DFT results

formula	space group	method	refractive index in the long-wavelength limit	ε_∞	refractive index at 589 nm	optical anisotropy Δn in the long-wavelength limit	birefringence Δn at 589 nm	energy at which direct absorption first reaches 1 per micrometre [eV]
SrCeVO4	I4mm	r²SCAN+U shifted to the HSE06 gap	2.10	4.41	2.16	0.033	0.055	2.96